Task: estimate the DFT (r2SCAN) result for the titanium nickel palladium arsenide Ti3Ni3PdAs4 in Pm.
Answer: DOS at EF 0.21 per eV per atom

Task: estimate the GW (G0W0@HSE06) result for the manganese iron tungsten oxide Mn2FeWO6 in P1.
Answer: calculated Eg (direct) 2.15 eV, calculated E_gap with SO coupling 1.97 eV, Z factor at the valence band edge 0.71 and Z(CBM) 0.78

Task: estimate the r2SCAN+rVV10 result for BaHgBr6 in P2/m.
Answer: ΔEf -1.1 eV per atom

Task: estimate the DFT (r2SCAN) result for NaTaS6 in Cc.
Answer: spin-orbit-corrected cohesive energy E_coh 4.03 eV per atom

Task: estimate the DFT (r2SCAN) result for Ti6NiSn2 intermetallic in P-62m.
Answer: maximum sphere-projected spin moment 0.80 μB

Q: What does DFT (r2SCAN) give for TaGeSi in P4/nmm?
A: The elastic tensor component C11 is 257 GPa, the elastic tensor component C12 is 112 GPa, the elastic tensor component C13 is 113 GPa, the elastic tensor component C33 is 358 GPa, the elastic tensor component C44 is 146 GPa and the elastic tensor component C66 is 162 GPa.

Task: estimate the r2SCAN+rVV10 result for the potassium lanthanum plutonium sulfide K3La2PuS6 in C2/m.
Answer: average QTAIM charge of K 0.81 e, average QTAIM charge of La 1.91 e, average QTAIM charge of Pu 1.84 e and average QTAIM charge of S -1.35 e

Q: What does r2SCAN+rVV10 give for C16H17NO5 in P-1?
A: The mean atomic volume is 9 A^3/atom.